Calculations on single Mo atom on freestanding pristine monolayer 1H-MoS2 (adsorption minimum, periodically repeated 81-atom sheet) with r2SCAN+rVV10 yield an ε_HOMO relative to E_vac on the atom's side of -4.73 eV and a lowest unoccupied level relative to vacuum on the atom side of -4.09 eV. With harmonic transition-state theory on r2SCAN+rVV10//rev-vdW-DF2, we obtain for the H-transfer step from adsorbed CH3CHC(O)CHCHCHC to the Rh(111) surface, CH3CHC(O)CHCHCHC* → CH2CHC(O)CHCHCHC* + H* (remark: the same calculation in rev-vdW-DF2 missed its lab check on barriers; the slab's lower magnetic state isn't used) a decadic logarithm of the forward rate coefficient in s⁻¹ at 200 °C of 6.9, a decadic logarithm of the forward rate coefficient in s⁻¹ at 300 °C of 7.8, a decadic logarithm of the forward rate coefficient in s⁻¹ at 400 °C of 8.5 and a log10 of the site-normalized backward rate constant in s⁻¹ at unit coverages, 300 °C of 5.6. With DFT-PBEsol, we obtain for monoclinic (P21/c) Hf0.5Zr0.5O2 with Al on 6.25% of the cation sites, Y on 6.25% of the cation sites and compensating vacancies on 3.12% of the O sites (stress-free, one quasi-random Hf14Zr14Al2Y2O62 cell) (remark: not checked against measurements) a calculated band-gap energy (counting any defect levels) of 3.67 eV. Calculations on an O atom (bonded to H and O, and to Si of the surface) of intact adsorbed H2O2 on bare Si(100) in the p(2×2) buckled-dimer reconstruction (θ = 0.85 nm⁻²) with r2SCAN on r2SCAN+rVV10 geometries (remark: at best metastable, as a reacted form is lower; less sure, as electrons probably drifted into a level that the hole pulls down) yield a Bader charge on core-ionised O, counting the hole's positive charge of -0.67 e and an adsorbate's uptake of Bader electrons in response to core ionisation (overstates the charge transfer) of 0.62.